Formula & Case & Theory & Carbon-oxygen distance in the activated complex (bond being broken) [Å] & Imaginary frequency of the transition state (magnitude, rigid slab) [1/cm] & Bader charge on the adsorbate in the transition state (net) [e] & ZPE correction to E$_a$,fwd [eV] \\
\hline
dissociation of adsorbed HCHO into adsorbed CH$_2$ and O on I-precovered Mo(110) (6.2 I atoms per nm²) & 1.12 nm² of surface per periodic cell & rev-vdW-DF2 & 1.81 & 503 & -1.20 & -0.10 \\